Simulation summary

Task: estimate the HSE06 result for a neutral Y vacancy in YRhInGa4 [P4/mmm] (28-atom cell, from the pure elements) (remark: doubtful: it includes the strain energy of another functional's geometry).
Answer: defect formation energy 2.96 eV

Task: estimate the HSE06 result for HfTa5W6 [C2/m].
Answer: DOS within ~0.4 eV of EF 0.743 states/eV per atom

Q: What does HSE06 give for Mo2Nb3HfN6 [P3m1]?
A: The formation energy is -0.90 eV atom⁻¹.

Task: estimate the r2SCAN result for a neutral Sb vacancy in Y5Au2Sb [I4/mcm] (32-atom cell).
Answer: DOS within ~0.4 eV of EF 0.800 states/eV per atom

Task: estimate the r2SCAN result for the (10-10) face of hexagonal Laves phase Os2Gd (13.7 Å film).
Answer: DOS within ~0.2 eV of EF 0.877 states/eV per atom, degree of spin polarisation around EF 16.64 % and largest local spin magnetic moment μ_spin 7.248 μ_B

Task: estimate the r2SCAN-L result for TiV2N [P4/nmm].
Answer: DOS within ~0.2 eV of EF 0.786 states/eV per atom

Q: What does SG4 give for the (11-20) face of HgZrS2 [R-3m] (7.2 Å film)?
A: The E_vac − E_VBM is 5.16 eV.

Q: What does r2SCAN+rVV10 give for a substitutional Y impurity at the Sb site in SnSb2Te4 [R-3m] (1 in 8)?
A: The cell parameter a is 4.340 Å, the lattice parameter c is 42.31 Å, the ⟨dNN⟩ (dopant site, 6-fold coordination) is 3.086 Å and the change in cell volume per atom is 0.867 %.

Task: estimate the BLYP result for the (100) face of Al3Ga2Zn2 [C2/m] (11.4 Å film) (remark: doubtful: it includes the strain energy of another functional's geometry).
Answer: surface energy γ 0.24 J/m2

Task: estimate the PBEsol result for Bi2MnMgS4Br2 [C2/m] (remark: not the ground state).
Answer: electron band mass 0.81 m₀

Q: What does PET-OMat-S (machine-learned potential) give for a substitutional Mn impurity at the Cu site in CuPt3Ca2 [R-3m] (1 in 4)?
A: The substitutional energy is 0.05 eV.

Task: estimate the PET-OMat-S (machine-learned potential) result for a neutral Ru vacancy (site 2 of 2) in Al16Ru7Ti6 [Fm-3m] (29-atom cell, from the pure elements).
Answer: defect formation energy 2.04 eV

Task: estimate the PET-OMat-S (machine-learned potential) result for a substitutional Y impurity at the La site (site 2 of 2) in Ni4Co2La3 [C2/m] (1 in 9).
Answer: substitutional energy -0.17 eV

Q: What does MACE-MPA-0 (machine-learned potential) give for Ag4Al [I4/m]?
A: The cell volume per atom is 17.3 Å^3/atom.

Task: estimate the RS-DDH result for Mg substituting for Na (site 1 of 3) in Na2ZrSe3 [C2/m] (1 in 12) (remark: doubtful).
Answer: total spin magnetic moment of the cell 1 μ_B

Task: estimate the PBEsol result for V2MgO6 [C2/m] (remark: doubtful).
Answer: electron band mass 2.69 m₀